Simulation summary

optB88-vdW//r²SCAN+rVV10 predicts that the reaction Ru(dmbd)(CO)3 → Ru(dmbd)(CO)2* + CO (Ru(dmbd)(CO)3 = tricarbonyl(2,3-dimethylbutadiene)ruthenium) on bare amorphous Al2O3 substrate (1.11 nm² periodic slab model) (remark: r2SCAN+rVV10 missed its lab check on barriers; one patch of a glass that a learned potential made) has an activation barrier (from the adsorbed state) of 1.11 eV and a transition-state energy (relative to the separated reactants) of -0.21 eV.
optB88-vdW//r²SCAN+rVV10 gives the reaction C6H17N2Si* → CH2* + C5H15N2Si* at a full inhibitor layer of bis(dimethylamino)dimethylsilane (bound by SiMe2(NMe2)2 → SiC6H17N2* + ½ H2; 2.0 per nm²) on bare molybdenum(110) (1.54 nm² periodic slab model) (remark: r2SCAN+rVV10 missed its lab check on layers' densities and losses) an activation barrier of 0.29 eV.
rev-vdW-DF2//r²SCAN+rVV10 predicts that the reaction [C5H4N]* + MoCl5 → Cl* + [C5H4N]MoCl4* at a full inhibitor layer of pyridine (bound by pyridine → C5H4N* + ½ H2; 4.2 per nm²) on bare Pt(111) (1.67 nm² cell) (remark: not checked against measurements; from a constrained structure, not a true saddle; the adsorbed precursor is ionized, so this holds only at about one per cell) has an activation barrier (from the adsorbed state) of 1.69 eV.
rev-vdW-DF2//r²SCAN+rVV10 gives the reaction Si3H8 → SiH(SiH3)2* + H* on 2×1 reconstruction of the Si0.5Ge0.5 (100) surface terminated with one chlorine per dimerized atom (1.22 nm² periodic slab model) (remark: r2SCAN+rVV10 missed its lab check on barriers; one random arrangement of the alloy) an activation barrier (from the adsorbed state) of 1.58 eV and a transition-state energy (relative to the separated reactants) of 1.27 eV.
optB88-vdW//r²SCAN+rVV10 predicts that the reaction C6H5S* + H2O → PhSH + OH* at a full inhibitor layer of benzenethiol (bound by PhSH → C6H5S* + ½ H2; 1.9 per nm²) on bare ruthenium(0001) (1.57 nm² periodic slab model) (remark: r2SCAN+rVV10 missed its lab check on layers' densities and losses) has an activation barrier (from the adsorbed state) of 0.95 eV, a transition-state energy (relative to the separated reactants) of 0.59 eV, a reaction energy (from the separated reactants to the adsorbed products) of 0.58 eV, a reaction energy (from the separated reactants to the separated products) of 3.15 eV, a reaction energy (from the separated reactants to the separated products, with the surface annealed) of 3.06 eV and a desorption energy of the gaseous product of 2.57 eV.
rev-vdW-DF2//r²SCAN+rVV10 predicts that the reaction C7H18NO3Si* + H* → C7H19NO3Si at a full inhibitor layer of (3-aminopropyl)triethoxysilane (bound by APTES + H* → SiC7H18NO2* + C2H6O; 1.7 per nm²) on amorphous HfO2 with 6.7 OH/nm² (1.19 nm² periodic slab model) (remark: r2SCAN+rVV10 missed its lab check on layers' densities and losses; one patch of a glass that a learned potential made; the reference surface relaxed to a lower form) has an activation barrier of 1.19 eV, a reaction energy (to the adsorbed products) of 1.05 eV, a reaction energy (to the separated products) of 3.56 eV and a desorption energy of the gaseous product of 2.51 eV.
HSE06-D3(BJ)//r²SCAN+rVV10 gives the reaction Si-H* + MoCl5 → Si-Cl* + MoHCl4 on NH2/H-terminated Si(100)-(2×1) (one of each per dimer, all NH2 on the same side of the dimer row) (1.18 nm² periodic slab model) (remark: r2SCAN+rVV10 missed its lab check on barriers; includes a rearrangement of the surface; its electronic state is in doubt; the adsorbed molecule has a nearly broken bond) an activation barrier (from the adsorbed state) of 2.41 eV.
optB88-vdW//r²SCAN+rVV10 gives the reaction MoO2Cl2 → MoOCl2* + O* on c(2×2)-Cl phase on Cu(100), half a monolayer in the fourfold hollow sites (1.01 nm² periodic slab model) (remark: r2SCAN+rVV10 missed its lab check on barriers) an activation barrier (from the adsorbed state) of 2.12 eV and a transition-state energy (relative to the separated reactants) of 1.64 eV.
RPBE//r²SCAN+rVV10 predicts that the reaction N-H* + Ru(EtCp)2 → N-Ru(EtCp)* + EtCpH (Ru(EtCp)2 = bis(ethylcyclopentadienyl)ruthenium) on θ-TaN(0001), with a full layer of NH in the places of the next N (0.89 nm² cell) (remark: r2SCAN+rVV10 missed its lab check on barriers; a structure isn't fully relaxed; crowded by its periodic images; its electronic state is in doubt) has an activation barrier (from the adsorbed state) of 4.10 eV and a transition-state energy (relative to the separated reactants) of 4.59 eV.
rev-vdW-DF2//r²SCAN+rVV10 predicts that the reaction O-[C3H9Si]* + Cu(hfac)2 → O-Cu(hfac)* + [C3H9Si]hfac (Cu(hfac)2 = bis(hexafluoroacetylacetonato)copper) at a full inhibitor layer of (dimethylamino)trimethylsilane (bound by SiMe3(NMe2) + H* → SiC3H9* + C2H7N; 2.8 per nm²) on amorphous SiO2 with 4.1 OH/nm² (1.45 nm² periodic slab model) (remark: not checked against measurements; crowded by its periodic images; one patch of a glass that a learned potential made; the slab has a lower form) has an activation barrier (from the adsorbed state) of 2.70 eV.
rev-vdW-DF2//r²SCAN+rVV10 gives the reaction Ru(acac)3 → Ru(acac)2* + acac* (Ru(acac)3 = tris(acetylacetonato)ruthenium) on bare tungsten(110) (1.48 nm² periodic slab model) (remark: r2SCAN+rVV10 missed its lab check on barriers; a higher saddle may lie on the way; a lower path may exist; a structure isn't fully relaxed; crowded by its periodic images; the adsorbed molecule has a nearly broken bond) an activation barrier (from the adsorbed state) of 1.42 eV.
optB88-vdW//r²SCAN+rVV10 gives the reaction MoO2(acac)2 → MoO2(acac)* + acac* (MoO2(acac)2 = bis(acetylacetonato)dioxomolybdenum) on clean TiN(100) surface (1.78 nm² periodic slab model) (remark: r2SCAN+rVV10 missed its lab check on barriers; a higher saddle may lie on the way; crowded by its periodic images; the adsorbed molecule has a nearly broken bond; the saddle may be that of another motion) an activation barrier (from the adsorbed state) of 0.90 eV.
HSE06-D3(BJ)//r²SCAN+rVV10 predicts that the reaction Mo(CO)5* + H2 → Mo(CO)5(H2) (which leaves the surface) on wurtzite CoO(0001) with 5.7 bridging OH per nm² (a model of cobalt's native oxide), carrying the product of Mo(CO)6 → Mo(CO)5* + CO (1.40 nm² periodic slab model) (remark: not checked against measurements) has an activation barrier (from the adsorbed state) of 0.81 eV, a transition-state energy (relative to the separated reactants) of 0.67 eV, a reaction energy (from the separated reactants to the adsorbed products) of 0.30 eV, a reaction energy (from the separated reactants to the separated products) of 0.90 eV and a desorption energy of the gaseous product of 0.60 eV.
ωB97M-V//r²SCAN+rVV10 predicts that the reaction N-H* + Ru(tmm)(CO)3 → N-Ru(CO)3(tmm·H)* (Ru(tmm)(CO)3 = tricarbonyl(trimethylenemethane)ruthenium) on β-Si3N4(0001) with 6.0 Si-H and 6.0 NH per nm² (1.50 nm² cell) (remark: r2SCAN+rVV10 missed its lab check on barriers) has an activation barrier (from the adsorbed state) of 2.93 eV and a transition-state energy (relative to the separated reactants) of 2.34 eV.
rev-vdW-DF2//r²SCAN+rVV10 predicts that the reaction Mo(PhEt)* + H2 → MoH(PhEt·H)* on amorphous WO3 with 4.1 OH per nm² (a model of tungsten's native oxide), carrying the product of Mo(PhEt)2 → Mo(PhEt)* + PhEt (1.46 nm² cell) (remark: not checked against measurements; a higher saddle may lie on the way; a lower path may exist; one patch of a glass that a learned potential made; the precursor's own reaction is doubtful) has an activation barrier (from the adsorbed state) of 0.46 eV and a transition-state energy (relative to the separated reactants) of 0.35 eV.
optB88-vdW//r²SCAN+rVV10 gives the reaction RuCp2 → C10H9Ru* + H* (by C-H scission; RuCp2 = bis(cyclopentadienyl)ruthenium) on bare WC(0001), W-terminated (0.88 nm² periodic slab model) (remark: r2SCAN+rVV10 missed its lab check on barriers; a lower, reacted state exists; the adsorbed molecule has a nearly broken bond; the saddle may be that of another motion) an activation barrier (from the adsorbed state) of 0.40 eV.